Calculated properties

r2SCAN predicts that hcp Sn in P63/mmc (remark: doubtful: it includes the strain energy of another functional's geometry) has an energy relative to the Pm-3m phase of 104.8 meV atom⁻¹.